DFT results

* HI(ads) on β-Si₃N₄(0001), surface termination 6.0 NH₂/nm² + 6.0 NH/nm², molecular adsorption, coverage 0.67 nm⁻²: r²SCAN+rVV10 (remark: at best metastable, as a reacted form is lower in r2SCAN+rVV10) shortest non-bonded adsorbate I to surface N distance 3.26 angstrom, maximum adsorption-induced I–H bond length change 0.011 angstrom